Calculated properties

With r2SCAN + SOC, we obtain for TiSe5 (Cmcm) (remark: The undoped crystal's own electrons and holes change the coefficient by 10 μV/K or more up to 10¹⁹ per cm³ at 300 K, up to 10¹⁹ at 600 K and up to 10²⁰ at 900 K, and the second set's often at heavier doping and lower temperature too. Those values, of which some even have their sign reversed, hang on the gap, and on giving electrons and holes the same relaxation time. r2SCAN usually makes a gap too narrow. HSE06 gives these bands a gap of 0.13 eV) an undoped electrical conductivity over relaxation time along the c axis at 300 K of 1.1 ×10¹⁸ per Ω m s, an undoped electrical conductivity over relaxation time along the c axis at 600 K of 6.8 ×10¹⁸ per Ω m s and an undoped electrical conductivity over relaxation time along the c axis at 900 K of 15 ×10¹⁸ per Ω m s.
With HSE06 + SOC, we obtain for mobile electrons in rhombohedral Na₃Rh(NO₂)₆ (R3̄m) (remark: The electrons are so heavy that they may hop rather than move in bands, which the calculation assumes) a 900 K Seebeck coefficient when doped to 1e+18 carriers per cubic centimeter of -855 μV K⁻¹, a 900 K Seebeck coefficient when doped to 1e+19 carriers per cubic centimeter of -656 μV K⁻¹, a 900 K Seebeck coefficient when doped to 1e+20 carriers per cubic centimeter of -458 μV K⁻¹ and a 900 K Seebeck coefficient when doped to 1e+21 carriers per cubic centimeter of -258 μV K⁻¹.
With r2SCAN, we obtain for monoclinic AlNbO₄ (C2/m) (at 600 K) a 50% quantile of the κL-weighted phonon frequency distribution of 86 cm-1 and a 90% quantile of the κL-weighted phonon frequency distribution of 306 cm-1.
Calculations on orthorhombic SrCaZnAs₂ (Cmc2₁) with r2SCAN+rVV10 yield a spontaneous polarization of 17.7 μC/cm2, a ferroelectric switching barrier (upper bound) of 48.0 meV per atom, a potential-well depth of the polar phase (upper limit) of 48.0 meV per atom, an upper limit on the intrinsic ferroelectric switching field Esw of 27.3 MV/cm and an E_nonpolar − E_polar of 48.0 meV per atom.
Calculations on hole transport in tetragonal AgAlGeSe₄ (I4̄) with r2SCAN + SOC yield a 600 K Seebeck coefficient when doped to 1e+18 carriers per cubic centimeter of 774 μV K⁻¹, a 600 K Seebeck coefficient when doped to 1e+19 carriers per cubic centimeter of 576 μV K⁻¹, a 600 K Seebeck coefficient when doped to 1e+20 carriers per cubic centimeter of 378 μV K⁻¹ and a 600 K Seebeck coefficient when doped to 1e+21 carriers per cubic centimeter of 182 μV K⁻¹.
With r2SCAN+rVV10, we obtain for BaSrAgBi (F-43m) a Ba RMS displacement per axis at 0 K of 0.043 Å, a Sr RMS displacement per axis at 0 K of 0.050 Å, an Ag RMS displacement per axis at 0 K of 0.058 Å and a Bi RMS displacement per axis at 0 K of 0.038 Å.
With r2SCAN, we obtain for hexagonal Ti₃S₄ (P6₃/m) an electron–phonon coupling constant λ of 0.22, a percentage of the electron-phonon coupling constant λ from the three lowest branches of 10 %, a Tc of 0.00 K, a superconducting critical temperature Tc (anisotropic calculation) of 0.00 K, a phonon-enhanced Sommerfeld coefficient of 5.4 mJ/(K² mol of formula units) and a DOS at EF summed over both spin channels of 0.27 per eV per atom.
With r2SCAN, we obtain for ZnSnAsP (I212121) (at 300 K) a lattice thermal conductivity along the a axis within a single 100 nm grain of 6.5 W/m-K, an intragranular κ_lat along the b axis (grain size 100 nm) of 6.8 W/m-K and a c-axis κph within one 100 nm crystallite of 5.8 W/m-K.